{"compound": "gas-phase silylation reaction RuCl₂(CO)₃ + Si₂H₆ → Ru(SiH₃)Cl(CO)₃ + SiH₃Cl", "method": "r2SCAN-D4//ωB97X-D3(BJ)", "remark": "not checked against measurements", "Δ_rH(298 K) [kJ mol⁻¹]": -108.7}
{"compound": "gas-phase reaction CH3C(O)NCH2 → CH3CO + CH2N", "method": "RPBE//PBE0-D3(BJ)", "remark": "not checked against measurements", "Δ_rH(298 K) [kJ mol⁻¹]": 266.6}
{"compound": "the gas-phase insertion SiH2Cl2 + SiCl2 → SiH2ClSiCl3", "method": "CCSD(T)//ωB97X-D3(BJ)", "Δ_rH(298 K) [kJ mol⁻¹]": -134.0}
{"compound": "gas-phase reaction Ti(OEt)4 → Ti(OH)(OEt)3 + C2H4", "method": "ωB97M(2)//PBE0-D3(BJ)", "remark": "not checked against measurements", "ΔH_rxn at 298 K [kJ mol⁻¹]": 64.5}
{"compound": "gas-phase silylation reaction GeCl₄ + SiH₂Cl₂ → GeCl₃SiHCl₂ + HCl", "method": "PBE0-D3(BJ)//ωB97X-D3(BJ)", "remark": "not checked against measurements", "Δ_rH(298 K) [kJ mol⁻¹]": 36.5}
{"compound": "formation of MoCl₄ and CO₂ from MoOCl₄ and CO by gas-phase O-atom transfer", "method": "PBE0-D3(BJ)//ωB97X-D3(BJ)", "remark": "the same calculation in ωB97M-V missed its lab check on transition metals' reaction enthalpies", "Δ_rH(298 K) [kJ mol⁻¹]": -124.9}
{"compound": "gas-phase reaction Rh(thd)(cod) + NH3 → Rh(NH2)(cod) + Hthd", "system": "cod: 1,5-cyclooctadiene, thd: 2,2,6,6-tetramethyl-3,5-heptanedionato", "method": "PBE0-D3(BJ)", "remark": "not checked against measurements", "ΔH_rxn at 298 K [kJ mol⁻¹]": 168.5, "reaction entropy change at 298 K, 1 bar [J/(mol K)]": 61}
{"compound": "the gas-phase ligand exchange MoO2Br2 + Si2H6 → MoH(O)2Br + SiH3SiH2Br", "method": "ωB97M-V//ωB97X-D3(BJ)", "remark": "not checked against measurements", "Δ_rH(298 K) [kJ mol⁻¹]": 40.6, "molar Gibbs energy change on reaction at 100 °C and a pressure of 1 bar [kJ mol⁻¹]": 31.2, "molar Gibbs energy change on reaction at 200 °C and a pressure of 1 bar [kJ mol⁻¹]": 28.7, "molar Gibbs energy change on reaction at 300 °C and a pressure of 1 bar [kJ mol⁻¹]": 26.2, "molar Gibbs energy change on reaction at 400 °C and a pressure of 1 bar [kJ mol⁻¹]": 23.6}
{"compound": "gas-phase reaction BiH2(iBu) → BiH + isobutane", "method": "ωB97M(2)//PBE0-D3(BJ)", "remark": "not checked against measurements; spin-orbit coupling is treated only roughly", "ΔH_rxn at 298 K [kJ mol⁻¹]": -23.4}
{"compound": "the gas-phase reaction AlCpI2 → AlCpI + I", "method": "PBE0-D3(BJ)", "remark": "not checked against measurements", "Δ_rH(298 K) [kJ mol⁻¹]": 305.3, "ΔS at 298 K and 1 bar [J/(mol K)]": 139}
{"compound": "the gas-phase reaction SiH2(NEt2)2 + HF → SiHF(NEt2)2 + H2", "method": "ωB97M-V//PBE0-D3(BJ)", "ΔH_rxn at 298 K [kJ mol⁻¹]": -150.4, "Gibbs free energy of reaction at 298 K and 1 bar [kJ mol⁻¹]": -141, "Gibbs free energy of reaction at 500 K and 1 bar [kJ mol⁻¹]": -135, "Gibbs free energy of reaction at 700 K and 1 bar [kJ mol⁻¹]": -130}
{"compound": "OsO₄ + H₂ → OsH(O)₃(OH) (addition, gas phase)", "method": "r2SCAN-D4//ωB97X-D3(BJ)", "remark": "not checked against measurements; a species has a lower, rearranged form", "Δ_rH(298 K) [kJ mol⁻¹]": 71.6}
{"compound": "gas-phase ligand exchange between PtF₆ and AlH(CH₃)₂ to form PtHF₅ and Al(CH₃)₂F", "method": "r2SCAN-D4//ωB97X-D3(BJ)", "remark": "not checked against measurements; a species has a lower, rearranged form; strong spin-orbit coupling is left out", "Δ_rH(298 K) [kJ mol⁻¹]": -271.4}
{"compound": "formation of Zn(C₂H₄)(C₂H₅) and H₂O from Zn(C₂H₅)₂ and OH via gas-phase abstraction", "method": "PBE0-D3(BJ)//ωB97X-D3(BJ)", "Δ_rH(298 K) [kJ mol⁻¹]": -103.2}
{"compound": "gas-phase protolysis Rh(MeCp)(chd) + HCl → Rh(chd)Cl + MeCpH", "system": "MeCpH: 1-methylcyclopentadiene, chd: 1,3-cyclohexadiene", "method": "PW6B95-D3(BJ)//ωB97X-D3(BJ)", "remark": "the same calculation in ωB97M-V missed its lab check on transition metals' reaction enthalpies", "Δ_rH(298 K) [kJ mol⁻¹]": 87.4}
{"compound": "the gas-phase addition WO2Cl2 + H2 → WH(O)(OH)Cl2", "method": "PW6B95-D3(BJ)//ωB97X-D3(BJ)", "remark": "not checked against measurements", "Δ_rH(298 K) [kJ mol⁻¹]": 40.1}